First-principles data

Within RPBE, an isolated Rh adatom at an Ge-alloyed A-type step edge on Rh(111) (Ge in alternate edge sites) (remark: the same calculation in r2SCAN+rVV10 missed its lab check on metal adatoms; the adatom is metastable, as it's lower once it enters or rearranges the surface; the added element's arrangement is assumed) is found to have an atomic adsorption energy at the ascending step edge, relative to the free atom (negative if bound) of -4.648 eV. Within RPBE, one Pt adatom at the triangular-microfaceted B step of the Cu(111) surface (remark: the same calculation in r2SCAN+rVV10 missed its lab check on metal adatoms; the adatom is metastable, as it's lower once it enters or rearranges the surface) is found to have an atomic adsorption energy at the ascending step edge, relative to the free atom (negative if bound) of -4.701 eV. Within RPBE, an isolated Ru adatom at the B step of Ru(0001) (triangular microfacet) whose edge row has Sn in every third site (remark: the same calculation in r2SCAN+rVV10 missed its lab check on metal adatoms; functionals disagree on its spin; the added element's arrangement is assumed) is found to have an atomic adsorption energy at the ascending step edge, relative to the free atom (negative if bound) of -5.124 eV. an isolated Ir adatom at an Ti-alloyed A-type step edge on Ir(111) (Ti in alternate edge sites) was studied in PBEsol (remark: the same calculation in r2SCAN+rVV10 missed its lab check on metal adatoms; the added element's arrangement is assumed), where its atomic adsorption energy at the ascending step edge, relative to the free atom (negative if bound) equals -8.005 eV. a single Au adatom at a close-packed step of Mo(110) was studied in PBEsol (remark: the same calculation in r2SCAN+rVV10 missed its lab check on metal adatoms), where its atomic adsorption energy at the ascending step edge, relative to the free atom (negative if bound) equals -4.506 eV. Within RPBE, a single Pt adatom at an A step (with a square microfacet) of Pt(111) (remark: the same calculation in r2SCAN+rVV10 missed its lab check on metal adatoms) is found to have an atomic adsorption energy at the ascending step edge, relative to the free atom (negative if bound) of -4.576 eV. Within PBEsol, Cu/Al(100), single adatom at a close-packed step (remark: the same calculation in r2SCAN+rVV10 missed its lab check on metal adatoms) is found to have an atomic adsorption energy at the ascending step edge, relative to the free atom (negative if bound) of -4.051 eV.